- substitutional Nb at a top-layer Co site of the Co/Si-terminated CoSi₂(110) surface: BEEF-vdW on rescaled rev-vdW-DF2 geometries (remark: the same calculation in rev-vdW-DF2 missed its lab check on pure metals; reference state: metastable, as the impurity lies lower away from the site) segregation energy ΔE_seg referenced to a like site 3.8 Å beneath the surface (negative values favour this site) -1.02 eV
- Re (#194), substitutional Fe solute on the Re site at the (0001) deformation fault (I2): r²SCAN (remark: not checked against measurements) E_seg at the site nearest the fault plane, negative for binding -0.125 eV
- As in place of one Al atom in the top plane of the Al-terminated NiAl(100) surface: BEEF-vdW on rescaled rev-vdW-DF2 geometries (remark: the same calculation in rev-vdW-DF2 missed its lab check on pure metals; metastable, as the impurity lies lower away from the site; reference state: run without spin, though it may be magnetic) segregation energy ΔE_seg referenced to a like site 5.7 Å beneath the surface (negative values favour this site) -1.89 eV
- Ag (#225), C interstitial at the (111) coherent twin boundary: RPBE on rescaled r2SCAN geometries (VASP) (remark: not checked against measurements) segregation energy for the most stable site in the planar fault, with negative values meaning binding -0.070 eV
- single Ir-for-Si substitution 0.6 Å under the mixed Co–Si termination of CoSi(100): rev-vdW-DF2 (remark: this method missed its lab check on pure metals) segregation energy ΔE_seg referenced to a like site 4.4 Å beneath the surface (negative values favour this site) -0.63 eV
- GaP (#216), O substituting for P at the (110) antiphase boundary, after a lateral shift from the ideal structure, charge state +1: r²SCAN (remark: not checked against measurements; the reference site may not be converged; the charge may not stay on the guest) E_seg at the site nearest the fault plane, negative for binding 0.321 eV, segregation energy at the lowest-energy site near the fault (negative = bound) -0.296 eV
- InAs (F-43m), interstitial Li at the intrinsic stacking fault on (111), charge +1: r2SCAN (VASP) (remark: not checked against measurements; uncertain by about 0.005 eV from the potential step across the fault) minimum segregation energy over sites in the planar fault, for the side of the polar fault on which the defect has the lower energy, negative if bound to the fault 0.159 eV, dopant segregation energy at the most favorable site near the fault, taken from the side of the polar fault with the lower dopant energy, negative values meaning segregation is favored -0.002 eV
- BP (#216), As_B at the (111) CTB, ortho-twin, in the 0 charge state: PBEsol on rescaled r2SCAN geometries (VASP) (remark: not checked against measurements) E_seg at the site nearest the fault plane, negative for binding 0.170 eV, segregation energy at the lowest-energy site near the fault (negative = bound) -0.026 eV